Ag4CuAu3As4 (I-42m, No. 121) by MACE-MPA-0 (machine-learned potential) → lowest optical phonon at the zone centre (negative if imaginary) 28.95 cm⁻¹
RbKNaTiOF5 (Imm2, No. 44) by r2SCAN+D3(BJ) (remark: doubtful: the cell and its end members may not have kept one structure) → energy of mixing from K2NaTiOF5 and Rb2NaTiOF5 in the I4mm structure 1.944 meV/atom
magnesium boron nitride (P6_3/mmc, No. 194), (11-20) in-plane biaxial strain of -0.5% by DFT-PBEsol → calculated band gap 1.23 eV
Ca4PBiCl2 (P2/m, No. 10) by DFT-PBEsol → formation energy -1.52 eV per atom
InGa3Te2S2 (P3m1, No. 156), +1.12% [1-100]/[11-20] shear strain by PET-MAD-S 1.6+D3(BJ) (machine-learned potential) → energy relative to the unstrained cell 0.212 meV/atom, shear stress 0.269 GPa
Zn5S2SeTe2 (I-4m2, No. 119) by Stillinger-Weber (force field) → volume 24.0 Å³ per atom
GaAlSb2 (P2/m, No. 10) by HISS → calculated band gap 0.61 eV
Al5NAs4 (Imm2, No. 44) by GFN1-xTB (tight binding) → volume 19.2 Å³ per atom